First-principles data

Al$_{2}$PdLi [Fm$\bar{3}$m]; r²SCAN; 300 K resistivity of 8-nm-wide square nanowires from r2SCAN, corrected for spin-orbit interaction where applicable 15.8 uOhm cm; electron Drude lifetime τ$_{D}$ at T = 300 K from r2SCAN, with spin–orbit correction if any 16.0 fs; phonon-limited resistivity at 77 K from the Ziman formula (r2SCAN, including any spin-orbit correction) 0.69 uOhm cm; r2SCAN plasma frequency 7.27 eV; d ln ρ$_{e}$-ph/dT at T = 300 K (r2SCAN, SOC-corrected where applicable) 0.394 % per K; r2SCAN electrical resistivity anisotropy ratio (max/min, including any SOC correction) 1.00
Sc3SbSe2 [P-3m1]; r²SCAN; enthalpy of formation -1.56 eV/atom
Ca$_{6}$N$_{3}$I$_{2}$Br [P$\bar{3}$m1], temperature: 300, grain: 20, mass of: Ca, mass: 87.6; Boltzmann equation in r²SCAN, with Ca's mass set to 87.6; mean phonon thermal conductivity κ$_{ph}$ for 20 nm grains at 300 K from the Boltzmann transport equation with r2SCAN force constants and an altered mass for one atomic species 2.14 W m⁻¹ K⁻¹
Ti$_{3}$Li$_{2}$O$_{7}$ [P2$_{1}$/m]; r²SCAN with the gap of HSE06, with independent particles; optical constant k of the film at 532 nm 0.00; thin-film refractive index (n) at λ = 532 nm 2.15
In$_{4}$CdP$_{4}$Se [R3m]; r²SCAN+rVV10; max. principal κ$_{L}$ (300 K, BTE, r2SCAN) 14.85 W m⁻¹ K⁻¹
GeAs$_{3}$Se$_{6}$ [R3]; r²SCAN, for the best-conducting or the mean polarisation; threshold energy for interband transitions to give ε″ = 1 (most conductive or averaged polarisation) 0.43 eV
Cu$_{3}$Tb$_{7}$Te$_{12}$ [P1]; HSE06 (remark: 4f levels left out); calculated lowest direct bandgap 1.74 eV; calculated E$_{gap}$ with SO coupling 0.74 eV
Mg3Zr3N [Fd-3m]; r²SCAN; D$_{calc}$ 4.58 g/cm^3; energy relative to competing phases 93 meV atom⁻¹; atomization energy per atom 4.36 eV/atom; DOS at the Fermi level 0.68 per eV per atom
TlCoF5 [C2/c]; r²SCAN; D$_{calc}$ 5.92 g/cm^3; energy relative to competing phases 24 meV atom⁻¹; atomization energy per atom 3.69 eV/atom
HgAg$_{2}$GeTeSe$_{3}$ [Cm], (11$\bar{1}$)-oriented surface; r²SCAN (remark: perhaps lowered by a distortion); surface energy γ 0.25 J/m^2
ScInO3 [R-3]; full matrix elements in PBEsol, on HSE06's bands; μ$_{e}$ from full e–ph matrix elements 170 cm2/V·s; hole mobility μ$_{h}$ (full matrix elements) 7 cm2/V·s
Sn$_{2}$Lu$_{2}$O$_{7}$ [Fd$\bar{3}$m]; r²SCAN; D$_{calc}$ 8.50 g/cm^3; energy relative to competing phases -18 meV atom⁻¹; atomization energy per atom 5.98 eV/atom
Ga$_{3}$Rh$_{2}$Sr [Cmcm]; r²SCAN with the coupling to phonons; Sommerfeld coefficient γ (r2SCAN, SOC-corrected where applicable) 7.41 mJ/(mol K²)
FeSi [Pm-3m], (211) surface, no spin; r²SCAN; E$_{vac}$ − E$_{F}$ 4.85 eV
HfNbO4 [I41md, no. 109]; HSE06 (remark: without scattering by spins); 300 K lattice thermal conductivity (LTC) along a from the Peierls–Boltzmann equation using HSE06 10.40 W m⁻¹ K⁻¹; BTE-calculated LTC along the b axis at 300 K using HSE06 10.40 W m⁻¹ K⁻¹; lattice part of the thermal conductivity parallel to c at 300 K (Boltzmann transport theory, HSE06 hybrid DFT) 11.96 W m⁻¹ K⁻¹; mean lattice contribution to the thermal conductivity at 300 K with all elements monoisotopic (Boltzmann equation, HSE06) 10.95 W m⁻¹ K⁻¹; HSE06 BTE lattice thermal conductivity κ$_{L}$ in the best-conducting direction at 300 K 11.96 W m⁻¹ K⁻¹
AlIrU [P$\bar{6}$2m]; r²SCAN; volume 19.0 Å³ per atom
Hf$_{3}$Y$_{2}$N$_{4}$ [P$\bar{3}$m1]; r²SCAN; enthalpy of formation -1.76 eV/atom
Ho$_{2}$O$_{2}$S [P$\bar{3}$m1]; r²SCAN+rVV10; enthalpy of formation -3.63 eV/atom
In$_{2}$SbAs [P$\bar{4}$m2]; r²SCAN+rVV10; hyperbolic window width ΔE 0.00 eV; C* 2; CIE 1976 lightness (L*) 68; a* (CIE 1976 L*a*b*) 1; CIELAB yellow-blue coordinate b* 1; flat-surface absorptance averaged over the solar spectrum 62 %
ZnNi4O5 [C2/m]; r²SCAN; total magnetic moment per atom 0.00 μB per atom
Nb$_{3}$Ba$_{4}$O$_{12}$ [P6$_{3}$mc]; r²SCAN; volume 14.9 Å³ per atom
ZnSrOS [Cmcm]; HSE06; volume 17.7 Å³ per atom
GaIn$_{2}$Cu$_{3}$Se$_{6}$ [C2]; Boltzmann equation in r²SCAN+rVV10; ratio of largest to smallest principal lattice thermal conductivity at 300 K from the phonon Boltzmann equation at the r²SCAN level 1.10; minimum over directions of the lattice thermal conductivity κ$_{l}$ at 300 K from r2SCAN Boltzmann transport 5.54 W m⁻¹ K⁻¹; mode-averaged phonon linewidth normalized by frequency at 300 K in r2SCAN with van der Waals corrections 3.0 %; directionally averaged lattice thermal conductivity κ$_{L}$ at 300 K from the r2SCAN phonon BTE 5.82 W m⁻¹ K⁻¹
Mg$_{4}$Te$_{3}$Se [P$\bar{4}$m2]; r²SCAN; max. principal κ$_{L}$ (300 K, BTE, r2SCAN) 12.47 W m⁻¹ K⁻¹
In$_{3}$Rh$_{4}$Sc [I4/mmm]; r²SCAN+rVV10; total magnetic moment per atom 0.00 μB per atom
MgTe [F-43m], temperature: 300; Boltzmann equation in PET-MAD, on a structure that the potential relaxed and DFT didn't; proportion of lattice thermal conductivity due to interband phonon tunnelling at 300 K (Boltzmann transport, machine-learned interatomic potential) 1.06 %; proportion of heat-carrying phonon scattering due to 4-phonon interactions at 300 K (Peierls-Boltzmann equation, machine-learning force field) 19.1 %; thermal-conductivity-weighted median phonon mean free path at 300 K from the BTE with a machine-learning interatomic potential 200.3 nm; κ$_{lat}$ (a axis, 300 K, MLIP-BTE) 17.26 W m⁻¹ K⁻¹; b-axis lattice thermal conductivity at 300 K (machine-learned interatomic potential, phonon BTE) 17.26 W m⁻¹ K⁻¹; MLIP-based BTE lattice thermal conductivity along c at 300 K 17.26 W m⁻¹ K⁻¹
Cd$_{2}$MgS$_{3}$ [Cmc2$_{1}$]; r²SCAN; ε$_{∞}$ (r2SCAN) 4.74
AlNbTi$_{2}$ [Cmcm], (221)-oriented surface; r²SCAN; E$_{vac}$ − E$_{F}$ 4.31 eV
AlAgTe$_{2}$ [I$\bar{4}$2d], carriers: holes; HSE06; m$_{h}$* in the lightest direction (HSE06) 0.36 m0; largest eigenvalue of the HSE06 hole effective mass tensor 0.64 m0; assured hole density-of-states effective mass (HSE06) 0.47 m0; HSE06 hole complexity factor 0.9; assured N$_{v}$*K* for holes (HSE06) 0.9; min[E$_{VB1}$(k) − E$_{VB2}$(k)] for the top two valence bands near the VBM (HSE06) 0.10 eV
Mg$_{2}$BaLi$_{2}$Ge$_{2}$ [R$\bar{3}$m]; phonons alone in PBEsol, at 300 K; electron mean free path λ (300 K) 12.3 nm
MoTiB$_{2}$ [Amm2]; r²SCAN; D$_{calc}$ 6.69 g/cm^3; energy relative to competing phases -16 meV atom⁻¹; atomization energy per atom 6.52 eV/atom; DOS at the Fermi level 0.17 per eV per atom
GaSiTe [R$\bar{3}$m]; HSE06 with spin-orbit coupling where it matters, averaged at 300 K, over all directions; HSE06 mean hole effective mass m$_{h}$* 0.28 m0